Simulation summary

TiN(111) with NH adsorbed at 100% of the lattice positions that the next N atoms would occupy, surface Ti atom (bonded to 3 N, and to O of the adsorbate; 0.7 Å above the adsorbate-free surface's top heavy atom) beside reacted H2O2 (split into O (on Ti) and H2O (with no bond to the surface)), surface coverage 1.08 nm⁻²; r2SCAN+rVV10 (remark: an idealized termination; other products may be lower); minimum bond distance r<sub>min</sub>(Ti–N) 1.97 angstrom; longest Ti–N bond length 1.98 angstrom; d(Ti–O_ads) 1.67 angstrom